First-principles data

[HSE06] baddeleyite-type HfO2, N interstitial, μ_tot(q = -2) = 1 μB, μ_tot(q = -3) = 0 μB (remark: one charge is never the lowest (negative U); the same atoms are lower as another defect): ε(2-/3-) − Ev = 3.06 eV, Ec − ε(2-/3-) = 2.66 eV